DFT results

gas-phase reaction InMe2(NEt2) → InMe2(NHEt) + C2H4
functional: r2SCAN-D4//PBE0-D3(BJ)
remark: not checked against measurements
reaction enthalpy at 298 K: 78.5 kJ/mol

gas-phase reaction HfCp2Cl2 + Si(OH)2(OSiH3)2 → Hf(OSi(OH)(OSiH3)2)CpCl2 + CpH, second reactant: a molecular model of a geminal silanol; surface modeled: silica
functional: ωB97M-V//ωB97X-D3(BJ)
remark: not checked against measurements
reaction enthalpy at 298 K: -22.6 kJ/mol
Gibbs energy of reaction at 100 °C and 1 bar: -21.4 kJ/mol
Gibbs energy of reaction at 200 °C and 1 bar: -19.9 kJ/mol
Gibbs energy of reaction at 300 °C and 1 bar: -18.2 kJ/mol
Gibbs energy of reaction at 400 °C and 1 bar: -16.2 kJ/mol

the gas-phase ligand exchange RuCp2 + AlH3 → RuHCp + AlH2Cp
functional: PBE0-D3(BJ)//ωB97X-D3(BJ)
remark: not checked against measurements
reaction enthalpy at 298 K: 274.3 kJ/mol

the gas-phase ligand exchange AlF3 + SiH3N(CH3)2 → Al(N(CH3)2)F2 + SiH3F
functional: PW6B95-D3(BJ)//ωB97X-D3(BJ)
remark: not checked against measurements
reaction enthalpy at 298 K: -1.1 kJ/mol

the gas-phase insertion GeH4 + GeH2 → GeH3GeH3
functional: PBE0-D3(BJ)//ωB97X-D3(BJ)
reaction enthalpy at 298 K: -201.0 kJ/mol

gas-phase reaction GaH2(NMe2) → GaH3 + MeN=CH2
functional: ωB97M(2)//PBE0-D3(BJ)
remark: not checked against measurements
reaction enthalpy at 298 K: 150.4 kJ/mol

gas-phase oxidative addition Mo(CH2CHCH2)Cp(CO) + SiH2Cl2 → Mo(CH2CHCH2)(SiH2Cl)CpCl(CO)
functional: PW6B95-D3(BJ)//ωB97X-D3(BJ)
remark: the same calculation in ωB97M-V missed its lab check on transition metals' reaction enthalpies
reaction enthalpy at 298 K: -100.0 kJ/mol

gas-phase reaction Si(CH3)3(OC(CF3)(CHC(CF3)(O))) → Si(CH3)3(OH) + CF3CCC(CF3)O
functional: ωB97M-V//PBE0-D3(BJ)
remark: not checked against measurements
reaction enthalpy at 298 K: 189.5 kJ/mol

the gas-phase reaction SiCl3(CH2CH2CH3) + Si(NH2)4 → Si(NH2)3(NHSiCl2(CH2CH2CH3)) + HCl, second reactant: a molecular model of an amino group; surface modeled: silicon nitride
functional: r2SCAN-D4//ωB97X-D3(BJ)
remark: not checked against measurements
reaction enthalpy at 298 K: 7.4 kJ/mol

gas-phase reaction TaBr5 + H2S → TaBr4(SH) + HBr
functional: ωB97M-V//PBE0-D3(BJ)
remark: not checked against measurements
reaction enthalpy at 298 K: 22.7 kJ/mol
Gibbs energy of reaction at 298 K and 1 bar: 22 kJ/mol
Gibbs energy of reaction at 500 K and 1 bar: 21 kJ/mol
Gibbs energy of reaction at 700 K and 1 bar: 19 kJ/mol

gas-phase reaction CH3C(CH3)C(CH3)CH3 → dmbd + H2, dmbd: 2,3-dimethylbutadiene
functional: RPBE//PBE0-D3(BJ)
remark: not checked against measurements
reaction enthalpy at 298 K: 97.8 kJ/mol

gas-phase reaction Ir(allyl)(cod) + H2 → IrH(cod) + propene, cod: 1,5-cyclooctadiene
functional: ωB97M-V//PBE0-D3(BJ)
remark: not checked against measurements
reaction enthalpy at 298 K: 117.8 kJ/mol
Gibbs energy of reaction at 298 K and 1 bar: 96 kJ/mol
Gibbs energy of reaction at 500 K and 1 bar: 81 kJ/mol
Gibbs energy of reaction at 700 K and 1 bar: 68 kJ/mol

gas-phase reaction Y(OtBu)3 + NH3 → Y(NH2)(OtBu)2 + tBuOH
functional: CCSD(T)//PBE0-D3(BJ)
remark: not checked against measurements
reaction enthalpy at 298 K: 84.3 kJ/mol

gas-phase abstraction Al(CH3CH(CH3)O)(CH3)2 + CH3 → Al(CH3C(CH3)O)(CH3)2 + CH4
functional: r2SCAN-D4//ωB97X-D3(BJ)
reaction enthalpy at 298 K: -57.0 kJ/mol

gas-phase addition of NH3 to MoOCl4 to form Mo(NH2)(OH)Cl4
functional: PBE0-D3(BJ)//ωB97X-D3(BJ)
remark: not checked against measurements
reaction enthalpy at 298 K: 66.7 kJ/mol

gas-phase reaction of Pt(CH3)2 with N2H4 giving the oxidative-addition product Pt(CH3)2(NH2)2
functional: PW6B95-D3(BJ)//ωB97X-D3(BJ)
remark: the same calculation in ωB97M-V missed its lab check on transition metals' reaction enthalpies
reaction enthalpy at 298 K: -104.3 kJ/mol

gas-phase reaction CH3CH2OH + Si(OCH3)(OSiH3)3 → CH3OH + Si(OSiH3)3(OCH2CH3), second reactant: a molecular model of a methoxy group; surface modeled: silica
functional: r2SCAN-D4//ωB97X-D3(BJ)
remark: not checked against measurements
reaction enthalpy at 298 K: -1.3 kJ/mol

gas-phase reaction SiF2(CH3)2 → C2H6 + SiF2
functional: CCSD(T)//PBE0-D3(BJ)
remark: not checked against measurements
reaction enthalpy at 298 K: 209.8 kJ/mol

gas-phase reaction MoO2Br2 + Si(OSiH3)3 → MoOBr2 + Si(O)(OSiH3)3, second reactant: a molecular model of an E′ centre, which is a threefold Si with an unpaired electron; surface modeled: silica
functional: CCSD(T)//ωB97X-D3(BJ)
remark: not checked against measurements; the pair has a much lower bound form, so the molecule may stay on the site instead
reaction enthalpy at 298 K: 101.2 kJ/mol

gas-phase reaction SiPh(OMe)3 + HF → SiF(OMe)3 + C6H6
functional: CCSD(T)//PBE0-D3(BJ)
remark: not checked against measurements
reaction enthalpy at 298 K: -143.0 kJ/mol

the gas-phase abstraction MoF6 + H → MoF5 + HF
functional: r2SCAN-D4//ωB97X-D3(BJ)
remark: the same calculation in ωB97M-V missed its lab check on transition metals' reaction enthalpies
reaction enthalpy at 298 K: -141.6 kJ/mol

gas-phase reaction In(iPr-fmd)3 + H2O → In(OH)(iPr-fmd)2 + HiPr-fmd, iPr-fmd: N,N'-diisopropylformamidinato
functional: ωB97M-V//PBE0-D3(BJ)
remark: not checked against measurements
reaction enthalpy at 298 K: 57.0 kJ/mol
Gibbs energy of reaction at 298 K and 1 bar: 29 kJ/mol
Gibbs energy of reaction at 500 K and 1 bar: 8 kJ/mol
Gibbs energy of reaction at 700 K and 1 bar: -12 kJ/mol

gas-phase reaction CH2F2 → CHF2 + H
functional: PBE0-D3(BJ)
remark: not checked against measurements
reaction enthalpy at 298 K: 405.1 kJ/mol
reaction entropy at 298 K and 1 bar: 124 J/(mol K)

gas-phase reaction MoO2Br → MoO2 + Br
functional: optB88-vdW//PBE0-D3(BJ)
remark: not checked against measurements
reaction enthalpy at 298 K: 386.8 kJ/mol